* bare Ru(0001) versus amorphous Si3N4 with 4.3 NH2 and 4.3 NH per nm², initial uptake of bis(ethylcyclopentadienyl)ruthenium after the inhibitor acetylacetone (enol) (100 Pa; a layer with a one-molecule gap in each cell wherever it stays), precursor at 10 Pa: transition-state theory on optB88-vdW//r2SCAN+rVV10 (no better than guessing on published processes) (remark: r2SCAN+rVV10 missed its lab check on sticking probabilities; first steps on ideal surfaces, not a film's selectivity; one patch of a glass that a learned potential made; the slab has a lower form; this approach missed its lab check on selectivity; uptake on Ru(0001) may be too high; uptake on Si3N4 is rough) log10[uptake rate on Ru(0001) / uptake rate on Si3N4] at 150 °C 30.9, log10[uptake rate on Ru(0001) / uptake rate on Si3N4] at 250 °C 25.4, log10[uptake rate on Ru(0001) / uptake rate on Si3N4] at 350 °C 21.4